Computed values

amorphous indium gallium zinc oxide with an atomic ratio of In:Ga:Zn = 1:4:1, O atom (bonded to 2 Ga and 1 Zn; 1.61 Å from the defect) at interstitial H (charge +1; as a hydroxyl; nearest metals Zn at 2.5 Å, Ga at 2.5 Å, Ga at 2.6 Å, Zn at 2.6 Å and Ga at 2.7 Å) by LAK on r²SCAN geometries (remark: such values missed their lab check; a learned potential made the glass) => NQCC C_Q for ¹⁷O 3.82 MHz